Simulation summary

DFT-PBEsol gives Hf substituting for Nb in NbNiSi (space group F-43m) (1 in 8) (remark: doubtful: it includes the strain energy of another functional's geometry) a substitution energy of -1.42 eV. DFT (r2SCAN) predicts that an Ag-on-Na substitution (AgNa) in ordered Rb0.5Na0.5HO (space group Pm, monoclinic) (1 in 6) (remark: doubtful: it includes the strain energy of another functional's geometry) has a substitution energy of 2.10 eV. PBE+D3(BJ) predicts that a vanadium-on-Mo substitution in TaMoS4 (tantalum molybdenum sulfide) (space group P-6m2, hexagonal) (under -1.2% of biaxial strain in the (0001) plane, 1 in 4) has a substitution energy of 0.21 eV. DFT-PBE gives As substituting for Se (site 2 of 2) in Se (space group C2) (under +2% of biaxial strain in the (11-20) plane, 1 in 24) (remark: doubtful: it includes the strain energy of another functional's geometry) a substitution energy of 0.22 eV. DFT-PBE gives an O-on-N substitution (ON) (site 2 of 2) in beta-Si3N4 (1 in 16) (remark: doubtful: it includes the strain energy of another functional's geometry) a substitution energy of 1.04 eV. PET-OMAD-S (machine-learned potential) gives a Cu-on-Pt substitution (CuPt) in ZrPtSi2 (zirconium platinum silicide) (space group Pmn21, orthorhombic) (1 in 8) a substitution energy of 1.42 eV. DFT (LDA) gives a Bi-on-Ti substitution (BiTi) in Pb2NbTiO6 (lead niobium titanium oxide) (space group P4/mmm, tetragonal) (1 in 4) a substitution energy of 7.86 eV. DFT-PBEsol gives a Si-on-Ga substitution (SiGa) (site 5 of 5) in ordered Ga0.625Al0.375As (space group P3m1, trigonal) (1 in 15) (remark: doubtful: it includes the strain energy of another functional's geometry) a substitution energy of 1.13 eV. TPSS predicts that Sb substituting for Ge in GeBi2Te4 (space group R-3m) (1 in 4) (remark: doubtful: it includes the strain energy of another functional's geometry) has a substitution energy of 0.56 eV. PET-OMAD-S (machine-learned potential) predicts that a vanadium-on-Hf substitution in ordered Hf0.5Zr0.5S1.5Te0.5 (space group P3m1, trigonal) (1 in 4) (remark: doubtful: it includes the strain energy of another functional's geometry) has a substitution energy of 3.15 eV. DFT-PBEsol gives a P-on-B substitution (PB) in perovskite-type LaRh3B (1 in 8) a substitution energy of -0.57 eV. PET-OMat-S (machine-learned potential) gives Al substituting for Si in diamond cubic Si (space group Fd-3m) (1 in 54) a substitution energy of 0.65 eV. DFT-PBE gives a N-on-O substitution (NO) in rutile IrO2 (1 in 16) a substitution energy of 1.75 eV. PET-OMAD-S (machine-learned potential) gives Cd substituting for In (site 1 of 3) in InGaSb2 (space group P1) (1 in 6) a substitution energy of 0.42 eV. optB88-vdW predicts that Hf substituting for Th in ThCr2Si2 (space group I4/mmm) (1 in 5) (remark: doubtful: it includes the strain energy of another functional's geometry) has a substitution energy of 1.08 eV. TPSS predicts that Bi substituting for Ge in GeSi5 (space group P-3m1) (1 in 6) (remark: doubtful: it includes the strain energy of another functional's geometry) has a substitution energy of 1.85 eV. DFT-PBEsol gives a Sn-on-In substitution (SnIn) in InGaO3 (indium gallium oxide) (space group R32, rhombohedral) (1 in 8) a substitution energy of 0.62 eV. DFT (r2SCAN) gives a Sb-on-P substitution (SbP) in Ga2Al2N2AsP (space group P2, monoclinic) (1 in 4) a substitution energy of 2.27 eV. PET-OMAD-S (machine-learned potential) gives S substituting for C (next to 2 Mo, 3 Ta and 1 W) in Ta2WMoC4 (space group C2) (1 in 12) a substitution energy of -0.95 eV. DFT-PBE gives Ti substituting for Ga (site 1 of 5) in Ga5AlAs6 (space group P3m1) (1 in 15) (remark: doubtful) a substitution energy of 0.46 eV. DFT-PBEsol predicts that an O-on-N substitution (ON) (site 3 of 3) in Ga3AlN3As (space group P3m1, trigonal) (1 in 12) (remark: doubtful: it includes the strain energy of another functional's geometry) has a substitution energy of -1.15 eV. DFT-PBEsol gives an Al-on-Sn substitution (AlSn) in ordered Sn0.125Ge0.875 (space group P3m1, trigonal) (1 in 4) a substitution energy of -0.07 eV. DFT (r2SCAN) gives a Si-on-B substitution (SiB) in chalcopyrite CuBS2 (1 in 8) a substitution energy of 1.90 eV. DFT-PBEsol predicts that a Sn-on-In substitution (SnIn) in ordered Sc0.6In0.4N (space group R-3m, rhombohedral) (1 in 6) (remark: doubtful) has a substitution energy of 0.64 eV.